Calculated properties

With scalar-relativistic MP2, we obtain for an isolated Sn⁰–Hf⁰ atom pair (lowest electronic state found, spin-unrestricted) (remark: unlike r2SCAN's) a net number of unpaired spins (1.4 Å apart) of 0.00 and a net number of unpaired spins (1.5 Å apart) of 0.00.
With PBE0-D3(BJ)//ωB97X-D3(BJ), we obtain for the gas-phase ion-pair formation e⁻ + BH(NMe2)2 → BH(NMe2)⁺ + NMe2⁻ + e⁻ (remark: not checked against measurements) a thermochemical threshold energy at 0 K of 10.73 eV.
Calculations on O on N's site in wurtzite GaN [P63mc] (charge +1, no free-carrier scattering, averaged over directions) with HSE06 (partly with r2SCAN force constants) + T-matrix and Boltzmann transport (remark: the same calculation in r2SCAN missed its lab check on dopants that give free carriers; the defect's scattering is probably a little low) yield a lattice thermal conductivity at 300 K (1e17 defects/cm³) of 239 W/(m K), a lattice thermal conductivity at 300 K (1e18 defects/cm³) of 238 W/(m K), a lattice thermal conductivity at 300 K (1e19 defects/cm³) of 232 W/(m K), a lattice thermal conductivity at 300 K (1e20 defects/cm³) of 194 W/(m K) and a lattice thermal conductivity at 300 K (1e21 defects/cm³) of 117 W/(m K).
With r2SCAN with HSE06 band edges, we obtain for a Na-for-Al substitution in YAG (YAG) [Ia-3d] (on the 16a site with 6 O neighbours at a mean 1.92 Å, in the growth that favours it most, with chemical potentials relative to the elements of -2.21 eV for Na and -6.85 eV for Al) (remark: a lower state may be missing; not checked against measurements) a formation energy with Fermi level at valence band top (charge -2) of 7.62 eV and a formation energy with Fermi level in mid gap of 1.37 eV.
Calculations on a Si atom (bonded to 1 P at 2.29 Å and 3 Si at 2.34 to 2.40 Å; bonded to the added P; 1.8 Å into the Si from the interface) at a Si dangling bond (backed by three Si) with P in place of the Si (charge 0; 0.5 Å into the Si from the interface) in a stack of HfO2/Si(001) stack with HSE06 ΔSCF (remark: atoms' shifts narrowly missed their lab check; one small model of the interface; the frozen core made Si's shifts 12% too large in test molecules) yield a core-level Si 2p binding-energy shift (relative to the same atom without the defect) of 0.39 eV.
Calculations on the H interstitial in TaC (tantalum carbide) [Fm-3m] (most stable site, H next to 1 C) with r²SCAN (remark: rough, from a coarse k-mesh) yield a relaxation volume of 3.4 Å³.
With r2SCAN ΔSCF, we obtain for an O atom (neighbours Ga at 1.87 Å (which has 4 O), Zn at 2.19 Å (4 O), In at 2.31 Å (5 O), In at 2.35 Å (5 O); 2.79 Å from the defect) at an O vacancy (charge +2; the missing O was bonded to 3 In and 1 Zn; nearest metals In at 2.4 Å, In at 2.4 Å, In at 2.4 Å, Zn at 2.9 Å and In at 3.2 Å) in amorphous mixed oxide of indium, gallium and zinc in the atomic proportions 3:1:2 (remark: not checked against measurements; a learned potential made the glass; without the cell's charged background, about 0.2 eV higher per unit of positive charge) a core-level O 1s binding-energy shift (relative to its element's mean in the defect-free film) of 0.27 eV.
With LAK ΔSCF on r2SCAN geometries, we obtain for an O atom (bonded to 3 Hf at 2.12 to 2.18 Å and 1 Ti at 2.25 Å; 5.1 Å from the defect's centre; 2.2 Å into the monoclinic HfO2(010) from the electrode's outer plane) at an O vacancy (4.2 Å into the monoclinic HfO2(010) from the electrode's outer plane) in a stack of TiN(001)/m-HfO2(010)/TiN(001) stack (remark: atoms' shifts narrowly missed their lab check; one small model of the interface; the stack has a lower, rebuilt form; atoms move off their sites; the oxide's binding energies are probably too high) a core-level O 1s binding energy (from the Fermi level, calibrated to one measured line) of 531.77 eV.